Calculated properties

3C-SiC [F-43m], W on Si's site, neutral, 2 unpaired electrons / PBEsol (partly with r2SCAN force constants) + T-matrix and Boltzmann transport (remark: the same calculation in r2SCAN missed its lab check; leaves out scattering by the defect's spin or reorientation; from a small supercell, whose images affect the defect strongly; the force constants are rough; sensitive to a small gap between the defect's levels) / 300 K lattice thermal conductivity at a defect density of 1E17 cm-3: 479 W/(m·K) / kL (300 K, defect conc. 1e18 cm⁻³): 458 W/(m·K) / lattice thermal conductivity κl (300 K, 1e19 defects/cm³): 361 W/(m·K) / lattice thermal conductivity at 300 K for a defect concentration of 1 × 10²⁰ cm⁻³: 162 W/(m·K)
atomic H adsorbed on Si-terminated tetragonal WSi2(112) precovered with 12.1 O per nm², 1.24 nm² cell / r2SCAN+rVV10//rev-vdW-DF2 (remark: the same calculation in rev-vdW-DF2 missed its lab check on clean surfaces; the surface itself rearranges; the layer rearranges into a higher form than its reference, and a lower one may exist; may include a further rebuilding of the surface) / formation energy E_f with respect to gaseous H2: -0.33 eV / adsorption energy penalty vs. the clean surface (positive = weaker binding): 0.35 eV
gaseous ScH(NEtMe)2, name: bis(ethylmethylamido)hydridoscandium / G0W0@ωB97X-D3(BJ)//ωB97X-D3(BJ) (remark: not checked against measurements) / electron binding energy of occupied level 13, numbered downward from the highest with degenerate levels taken together: 15.0 eV / electron binding energy of occupied level 14, numbered downward from the highest with degenerate levels taken together: 15.5 eV / electron binding energy of occupied level 15, numbered downward from the highest with degenerate levels taken together: 15.9 eV / electron binding energy of occupied level 16, numbered downward from the highest with degenerate levels taken together: 19.1 eV / electron binding energy of occupied level 17, numbered downward from the highest with degenerate levels taken together: 21.4 eV / electron binding energy of occupied level 18, numbered downward from the highest with degenerate levels taken together: 23.8 eV
gas-phase ligand-exchange reaction Pt(CH3)2F4 + Al(CH3)3 → Pt(CH3)3F3 + Al(CH3)2F / PW6B95-D3(BJ)//ωB97X-D3(BJ) (remark: not checked against measurements; a species has a lower, rearranged form) / molar reaction enthalpy ΔrH at T = 298 K: -222.8 kJ mol⁻¹
bond scission of adsorbed Ni(PF3)3 that gives Ni(PF3)2* and PF3* on the Al-terminated (100) surface of NiAl / r2SCAN+rVV10//rev-vdW-DF2 (remark: this method puts whole depositions too far uphill) / ΔE_rxn (species adsorbed separately): -2.38 eV
bare W(110), ordered monolayer of the thiol C11H25NS (R-SH → RS* + ½ H2, R = 11-aminoundecyl), 4.72 molecules per nm², 1 per cell / rev-vdW-DF2 (remark: this kind of calculation missed its lab check; such changes were mostly too negative) / coating-induced work function change: -3.05 eV
amorphous In-Ga-Zn oxide (In:Ga:Zn = 2:3:1), O atom (bonded to 3 Ga; 2.92 Å from the defect) at interstitial H (charge +1; as a hydroxyl; nearest metals Ga at 2.3 Å, Ga at 2.5 Å, Ga at 2.5 Å, Ga at 2.9 Å and Zn at 3.0 Å) / LAK on r2SCAN geometries (remark: such values missed their lab check; a learned potential made the glass; includes a lasting rearrangement of the glass) / ¹⁷O QCC (C_Q): 5.61 MHz
gaseous MoCl5(OSiMe3), name: pentachloro(trimethylsiloxo)molybdenum / G0W0@ωB97X-D3(BJ)//ωB97X-D3(BJ) (remark: not checked against measurements) / electron binding energy of occupied level 19, numbered downward from the highest with degenerate levels taken together: 24.4 eV / electron binding energy of occupied level 20, numbered downward from the highest with degenerate levels taken together: 25.1 eV / electron binding energy of occupied level 21, numbered downward from the highest with degenerate levels taken together: 30.7 eV
interfacial Nb in the Cu(111)/Ta-TaN(0001) coincidence interface (Ta-terminated TaN, WC structure type), 1 solute per 0.66 nm², 4:3 surface unit cell match, twist angle 30°, TaN strain -0.6% and -0.6% / r2SCAN (remark: not checked against measurements; an idealized interface, with no sites tried inside the TaN; the host has moments that may be an artifact; the conductor would break within itself first) / free-surface segregation energy in copper, solute on the Cu fracture surface, referenced to a bulk substitutional site (negative if bound): -0.06 eV
α-quartz SiO2, C_Si–V_O complex, overall spin moment 0 μB when the defect charge is -2, 1 μB when it is -3, metastable arrangement when it is -2 / DD-r2SCAN (remark: it has rearranged away from the named sites; an unsure charge correction) / configuration coordinate displacement ΔQ for the -2/-3 transition: 14.76 amu^½ Å / largest shift in atomic position between the relaxed -2 and -3 charge states: 1.74 angstrom
(100)-oriented Si0.5Ge0.5 with a bare surface (tilted dimers, p(2×2) superstructure), Pt atom (in C8H13Pt; bonded to 3 C, and to Ge of the surface) of reacted Pt(MeCp)Me3 (split into C8H13Pt (on Ge and Si) and CH3 (on Si)), θ = 0.82 nm⁻² / r2SCAN on r2SCAN+rVV10 geometries (remark: one random arrangement of the alloy; other products may be lower) / Bader atomic charge q(Pt) in the electronic ground state: 0.13 e
monoclinic HfO2, Zr_Hf–H_i complex, charge state 0, total spin 1/2, approximate point group C1 / r2SCAN on HSE06 geometries (remark: this charge is never the stable one) / total spin-up minus spin-down population of the H atoms: 0.01 electrons / total spin-up minus spin-down population of the Hf atoms: 0.24 electrons / total spin-up minus spin-down population of the O atoms: 0.31 electrons / total spin-up minus spin-down population of the Zr atoms: 0.43 electrons
acidic hydrolysis of SiH3-OH at the Si-O bond by H3O⁺ in aqueous solution, associative pathway, 3 additional explicit waters, etchant concentration 1 mol/L / DLPNO-CCSD(T)/CBS//B3LYP-D4 plus ωB97M-V/SMD solvation (remark: this method missed its lab check; the change with temperature is unreliable; probably too high, as the hydronium must stay beside the bond) / per-bond log10 TST rate (rate in s⁻¹) for 1 M etchant at T = 80 °C: 4.5 / per-bond log10 TST rate (rate in s⁻¹) for 1 M etchant at T = 160 °C: 4.7
MoC [P-6m2], gold diffusing interstitially / optB86b-vdW on r2SCAN geometries (remark: not checked against measurements) / migration barrier within the (001) plane: 2.42 eV / upper limit on the migration energy for diffusion in all three dimensions: 3.62 eV / solution energy at the highest saddle point, relative to bulk Au: 13.59 eV / true interstitial energy above the ground-state configuration on a host lattice site: 1.92 eV / activation energy for migration as a true interstitial, with no stop on a host atom's site: 4.09 eV
amorphous In-Ga mixed oxide with a molar In-to-Ga ratio of 1:1, O atom (bonded to 3 Ga at 1.89 to 1.92 Å), defect-free, melt-quenched sample 7 / r2SCAN with semicore states (remark: such values missed their lab check; a learned potential made the glass) / ¹⁷O QCC (C_Q): 6.31 MHz
zinc blende ZnO with Mn on 25% of the cation sites, stress-free, one quasi-random Zn36Mn12O48 cell / r2SCAN+rVV10 (remark: an electronic state is unsure) / volume per cation: 24.07 Å³ / total magnetization of the cell, spin only, initialized ferromagnetically: 60 Bohr magnetons
Fe [Im-3m], cleavage fracture on a (100) plane decorated with Al_Fe substitutional defects, Al areal density 3.22 nm⁻², i.e. 1 per 4 in-plane primitive cells, uncharged cell, interlayer spacing 1.39 Å at the cut / r2SCAN+rVV10 on rescaled PBEsol geometries (remark: not checked against measurements) / ideal cleavage strength (rigid separation, estimated at the opening where the PBEsol stress peaks): 31.1 GPa
a-In-Ga-O (In:Ga = 2:1) containing an H_i defect, structure 7, 180 atoms per cell, EF = EC, μ = ½E(H2) / HISS (remark: a learned potential made the glass; not checked against measurements) / formation energy of a hydroxyl with two nearby trapped electrons at the most stable site in charge state -1: 0.20 eV
CH3CH2I* decomposition to CH3CHI* + H* over Ru(0001) in the presence of coadsorbed ethylcyclopentadienyl (EtCp) at 1.9 nm⁻², in-plane cell area 1.59 nm² / r2SCAN+rVV10//rev-vdW-DF2 (remark: not checked against measurements) / ΔE_rxn (species adsorbed separately): 1.47 eV
a-InGaZnO (In:Ga:Zn = 1:2:1), O atom (bonded to 2 Ga and 1 Zn; 3.72 Å from the defect) at an O vacancy holding one H (charge +1; as H on metal; the missing O was bonded to 1 In, 1 Ga and 1 Zn; nearest metals Ga at 1.8 Å, Zn at 2.3 Å, In at 2.6 Å, Ga at 3.2 Å and Zn at 3.3 Å) / r2SCAN (remark: such values missed their lab check; a learned potential made the glass) / ¹⁷O QCC (C_Q): 5.53 MHz / EFG asymmetry parameter η: 0.47
sapphire (Al2O3), C_O defect, overall spin moment 1 μB when the defect charge is -1, 0 μB when it is -2, metastable arrangement when it is -2 / r2SCAN / configuration coordinate displacement ΔQ for the -1/-2 transition: 1.28 amu^½ Å / largest shift in atomic position between the relaxed -1 and -2 charge states: 0.10 angstrom
thermal ALD of Co on Co(0001) from Co(tmeda)Cl2, then Al(CH3)3, doses: 10 Pa for 2 s then 100 Pa for 10 s, with 5 s purges, tmeda: tetramethylethylenediamine / a mean-field microkinetic model on r2SCAN+rVV10//rev-vdW-DF2 (worse than guessing on published processes) (remark: this model missed its lab check; the model has no sink for the precursor's carbon, so any that stays limits growth; saturation is unsure, as dense layers rebuild the surface; the cycles deposit an excess of the co-reactant's metal, with solid C favoured; the co-reactant alone keeps depositing its own metal) / net Co gain per ALD cycle at a substrate temperature of 400 °C: 0.00 atoms/nm²
indiffusion of atomic nitrogen at the aluminum/iridium-terminated IrAl(110) surface, 5.9 nitrogen adatoms per square nanometer (3 per cell), all left on the surface but the most weakly bound, which moves from its best buried site no deeper than 2.15 Å to its best site 2.15 to 4.3 Å deep / rev-vdW-DF2 + harmonic transition-state theory (remark: not checked against measurements; the layer reconstructs the surface, and other reconstructions may be lower) / log₁₀(k/s⁻¹) at 200 °C: -11.5 / log₁₀(k/s⁻¹) at 300 °C: -7.2 / log₁₀(k/s⁻¹) at 400 °C: -4.3
BN [F-43m], Si_B–Si_B complex, lowest-energy configuration for each charge state / DD-r2SCAN (remark: not checked against measurements) / relaxation volume (charge state +1, electron reservoir at the VBM): 13.7 Å³ / charge-state +1 relaxation volume, Fermi level pinned to the conduction band edge: 14.3 Å³ / min. slope of formation energy vs. (001) biaxial tensile strain across orientational variants of the defect, q = +1, EF = VBM: -569 meV/% / (dE_f/dε_∥)_max over orientations, (001) biaxial strain, tension positive, q = +1, EF = E_VBM: -512 meV/% / strain derivative of the defect formation energy for uniaxial stress along [110] (tensile strain positive), charge state +1, EF at the VBM, minimum over defect orientations: -313 meV/% / maximum strain derivative of the defect formation energy over orientations, uniaxial tension along [110], charge state +1, Fermi level at the VBM: -203 meV/%